Simulation summary

With r²SCAN on r²SCAN+rVV10 geometries, we obtain for a C atom (bonded to 3 H and Si; one of 2 alike) of intact adsorbed SiMe2(NMe2)2 on clean Ru(0001) (coverage 0.99 per nm²) (remark: the hole is probably overscreened in this small cell) a final-state Bader charge of C, including the core-hole charge of -1.46 e and an extra electrons in the adsorbate's Bader volumes with the core hole relative to the ground state (overestimate of charge transfer) of 0.48.

Calculations on a C atom (bonded to 3 H and N; one of 8 alike) of intact adsorbed Zr(NMe2)4 on Mo(110)-(2×1) with 0.5 ML of O in threefold hollow sites (coverage 0.89 per nm²) with r²SCAN on r²SCAN+rVV10 geometries (remark: partly dissociated, with a bond stretched by over 18%) yield a Bader effective charge of carbon in the ground state of 0.28 e, a final-state Bader charge of C, including the core-hole charge of -0.82 e, an extra electrons in the adsorbate's Bader volumes with the core hole relative to the ground state (overestimate of charge transfer) of 0.42 and an initial-state C 1s CLS range over like atoms (max − min) of 0.55 eV.

With r²SCAN on r²SCAN+rVV10 geometries, we obtain for a C atom (bonded to 2 H, C and Ru, and to 2 W of the surface) of intact adsorbed (2,4-dimethylpentadienyl)(ethylcyclopentadienyl)ruthenium on bare W(110) (coverage 0.88 per nm²) (remark: partly dissociated, with a bond stretched by over 18%) a Bader effective charge of carbon in the ground state of -0.45 e, a final-state Bader charge of C, including the core-hole charge of -1.23 e and an extra electrons in the adsorbate's Bader volumes with the core hole relative to the ground state (overestimate of charge transfer) of 0.77.

Calculations on a C atom (bonded to 3 H and C; one of 2 alike) of intact adsorbed iPrOH on clean AlN(10-10) slab (coverage 1.08 per nm²) with r²SCAN on r²SCAN+rVV10 geometries (remark: at best metastable, as a reacted form is lower) yield a Bader effective charge of carbon in the ground state of 0.04 e, a final-state Bader charge of C, including the core-hole charge of -1.13 e, an extra electrons in the adsorbate's Bader volumes with the core hole relative to the ground state (overestimate of charge transfer) of 0.12 and an initial-state C 1s CLS range over like atoms (max − min) of 0.22 eV.

Calculations on a C atom (in C6H18HfN3; bonded to 3 H and C; one of 2 alike) of the adsorbed product of the step N-Hf(NEtMe)3* + NH3 → N-Hf(NH2)(NEtMe)2* + HNEtMe (earlier: Hf(NEtMe)4 binds at N-H and loses NEtMe as HNEtMe) on β-Si3N4(0001) (6.0 NH2/nm², 6.0 NH/nm²) (coverage 0.67 per nm²) with r²SCAN on r²SCAN+rVV10 geometries (remark: the product may have lower forms) yield a Bader effective charge of carbon in the ground state of 0.04 e, a final-state Bader charge of C, including the core-hole charge of -1.09 e and an extra electrons in the adsorbate's Bader volumes with the core hole relative to the ground state (overestimate of charge transfer) of 0.09.

Calculations on a C atom (in a molecule with no bond to the surface; bonded to 2 H and 2 C; one of 2 alike) of intact adsorbed BuOH on α-cristobalite SiO2(101) with 4.9 single silanols per nm² (coverage 0.61 per nm²) with r²SCAN on r²SCAN+rVV10 geometries yield a Bader effective charge of carbon in the ground state of 0.03 e, a final-state Bader charge of C, including the core-hole charge of -1.08 e, an extra electrons in the adsorbate's Bader volumes with the core hole relative to the ground state (overestimate of charge transfer) of 0.05 and an initial-state C 1s CLS range over like atoms (max − min) of 0.24 eV.

With r²SCAN on r²SCAN+rVV10 geometries, we obtain for a C atom (bonded to 2 F, and to O of the surface) of intact adsorbed CF2 on hydroxylated α-Al2O3(0001) slab carrying 15.3 bridging OH groups per square nanometer of surface (coverage 0.73 per nm²) a Bader effective charge of carbon in the ground state of 1.17 e, a final-state Bader charge of C, including the core-hole charge of 0.75 e and an extra electrons in the adsorbate's Bader volumes with the core hole relative to the ground state (overestimate of charge transfer) of 0.58.

With r²SCAN on r²SCAN+rVV10 geometries, we obtain for a C atom (in CH3Cl2Si; bonded to 3 H and Si) of reacted SiMeCl3 (split into CH3Cl2Si (on Ni and Si) and Cl (on Si)) on NiSi(010) (clean surface, Pnma indexing, b = shortest axis) (coverage 0.89 per nm²) (remark: the thin slab distorts; the surface is metastable, as it has a lower form; other products may be lower) a Bader effective charge of carbon in the ground state of -0.85 e, a final-state Bader charge of C, including the core-hole charge of -1.42 e and an extra electrons in the adsorbate's Bader volumes with the core hole relative to the ground state (overestimate of charge transfer) of 0.62.

With r²SCAN on r²SCAN+rVV10 geometries, we obtain for a C atom (bonded to 3 F, and to Cu of the surface) of intact adsorbed CF3 on clean Cu(111) (coverage 1.14 per nm²) a Bader effective charge of carbon in the ground state of 1.57 e, a final-state Bader charge of C, including the core-hole charge of 0.87 e and an extra electrons in the adsorbate's Bader volumes with the core hole relative to the ground state (overestimate of charge transfer) of 0.58.

With r²SCAN on r²SCAN+rVV10 geometries, we obtain for a C atom (bonded to 2 O and C) of intact adsorbed EtCOOH on hydroxylated monoclinic HfO2(-111) surface (2.3 terminal OH/nm², 2.3 bridging OH/nm²) (coverage 0.76 per nm²) (remark: at best metastable, as a reacted form is lower) a Bader effective charge of carbon in the ground state of 1.62 e.

With r²SCAN on r²SCAN+rVV10 geometries, we obtain for a C atom (in C6H15NSi; bonded to 3 H and C; one of 4 alike) of reacted SiH3(NiPr2) (split into C6H15NSi (on Al and Ru) and 2 × H (on Ru)) on clean RuAl(110) slab (coverage 1.00 per nm²) (remark: other products may be lower) a Bader effective charge of carbon in the ground state of 0.00 e and an initial-state C 1s CLS range over like atoms (max − min) of 0.44 eV.

Calculations on a C atom (bonded to 3 H and O) of intact adsorbed MeOH on clean (100) surface of silicon with p(2×2) ordering of buckled dimers (coverage 0.85 per nm²) with r²SCAN on r²SCAN+rVV10 geometries (remark: less sure, as electrons probably drifted into a level that the hole pulls down) yield a final-state Bader charge of C, including the core-hole charge of -0.68 e and an extra electrons in the adsorbate's Bader volumes with the core hole relative to the ground state (overestimate of charge transfer) of 0.30.

With r²SCAN on r²SCAN+rVV10 geometries, we obtain for a C atom (bonded to 2 H and 2 C) of intact adsorbed CpH on bare Ir(111) (coverage 0.98 per nm²) a Bader effective charge of carbon in the ground state of 0.02 e, a final-state Bader charge of C, including the core-hole charge of -1.09 e and an extra electrons in the adsorbate's Bader volumes with the core hole relative to the ground state (overestimate of charge transfer) of 0.67.

Calculations on a C atom (in CH3; bonded to 3 H, and to Zn of the surface) of reacted GaMe3 (split into C2H6Ga (on O) and CH3 (on Zn)) on hydroxylated (0001) surface of wurtzite ZnO with 5.6 bridging OH groups per nm² (coverage 0.92 per nm²) with r²SCAN on r²SCAN+rVV10 geometries (remark: the slab has an unscreened polarization field; other products may be lower) yield a Bader effective charge of carbon in the ground state of -0.33 e, a final-state Bader charge of C, including the core-hole charge of -1.18 e and an extra electrons in the adsorbate's Bader volumes with the core hole relative to the ground state (overestimate of charge transfer) of 0.33.

Calculations on a C atom (in C3H9Si; bonded to 3 H and Si, and to Ti of the surface) of reacted SiHMe3 (split into C3H9Si (on Si and Ti) and H (on Si and Ti)) on bare C54-TiSi2(001) (coverage 0.64 per nm²) with r²SCAN on r²SCAN+rVV10 geometries (remark: the thin slab distorts; the surface is metastable, as it has a lower form; other products may be lower) yield a Bader effective charge of carbon in the ground state of -0.84 e, a final-state Bader charge of C, including the core-hole charge of -1.46 e and an extra electrons in the adsorbate's Bader volumes with the core hole relative to the ground state (overestimate of charge transfer) of 0.61.

Calculations on a C atom (bonded to 3 C; C-C 1.35 to 1.49 Å; one of 2 alike) of gaseous pentamethylcyclopentadiene (C5Me5H) (isolated molecule) with r²SCAN on r²SCAN+rVV10 geometries yield a Bader effective charge of carbon in the ground state of -0.08 e and a final-state Bader charge of C, including the core-hole charge of -1.21 e.

With r²SCAN on r²SCAN+rVV10 geometries, we obtain for a C atom (bonded to H and 2 N; C-N 1.33 to 1.35 Å) of intact adsorbed 1,2,4-triazole on clean TiN(100) slab (coverage 0.86 per nm²) a Bader effective charge of carbon in the ground state of 1.08 e, a final-state Bader charge of C, including the core-hole charge of -0.29 e and an extra electrons in the adsorbate's Bader volumes with the core hole relative to the ground state (overestimate of charge transfer) of 0.92.